DFT results

We ran r2SCAN meta-GGA on PRhSe in P213 and found that its photon energy at which the absorption coefficient reaches 10 μm⁻¹ is 1.883 eV, its reflectance at 589 nm is 53.50 %, its index of refraction n for 589 nm light is 5.960, its 589 nm extinction coefficient is 1.682, its index of refraction n for 193 nm light is 1.399 and its 193 nm extinction coefficient is 2.330.
We ran r2SCAN meta-GGA on GeOs in P213 and found that its photon energy at which the absorption coefficient reaches 10 μm⁻¹ is 1.055 eV, its reflectance at 589 nm is 48.75 %, its index of refraction n for 589 nm light is 4.832, its 589 nm extinction coefficient is 1.924, its index of refraction n for 193 nm light is 2.985 and its 193 nm extinction coefficient is 2.865.